First-principles data

Q: What does rSCAN give for LaScAl$_{2}$O$_{6}$ in Imm2 (remark: doubtful: it includes the strain energy of another functional's geometry)?
A: The formation enthalpy is -3.58 eV per atom.

Q: What does PET-OMAD-S (machine-learned potential) give for TaNb$_{3}$N$_{4}$ in P3m1?
A: The V/N is 10.6 Å3/atom.